DFT results

- TaNbWMo (space group P4/nmm): PET-MAD-S 1.6 (machine-learned potential) energy relative to the P4mm order -1.417 meV/atom
- MnCo2Al2Ga2 (space group F222, no. 22): LDA (remark: doubtful: it includes the strain energy of another functional's geometry) energy relative to the P4mm order -1.442 meV/atom
- MgTaPtAu (space group I-4m2, no. 119): LDA (remark: doubtful: it includes the strain energy of another functional's geometry) energy relative to the P4mm order 10.57 meV/atom
- Na2Bi2O2SSe (space group Cm): M06-SX (remark: doubtful: it includes the strain energy of another functional's geometry) energy relative to the P4mm order -0.637 meV/atom
- Ti3RuCoCu (space group I4/mmm), I4/mmm order with 100% unlike pairs: r2SCAN (remark: doubtful: it includes the strain energy of another functional's geometry) energy relative to the P4mm order -25.02 meV/atom
- LuScNb2Si2 (space group P2_1/m, no. 11): PBEsol (remark: doubtful: the cells may differ in a second way, such as a distortion that only some of them made, so their differences needn't come from the stated change) energy relative to the P4mm order -7.307 meV/atom